Simulation summary

According to r2SCAN molecular dynamics, the recoil ejection of N from the surface of bare β-Si3N4(10-10) (outermost N atom with 2 N-Si bonds to the surface, 10.2 eV recoil along the outward surface normal, 1.32 nm² cell, 0 K, single trajectory) has a peak magnitude of the restoring force acting on the N recoil of 7.93 eV/Å, an upward shift of the nitrogen atom where the force is largest of 0.80 Å, a polar emission angle as the N comes clear of the surface of 27 °, an in-plane kinetic energy of N on leaving the surface of 0.25 eV, an instantaneous kinetic energy of the substrate atoms as the N breaks clear of 0.68 eV and a displacement of the most displaced slab atom as the nitrogen atom clears the surface of 0.62 Å.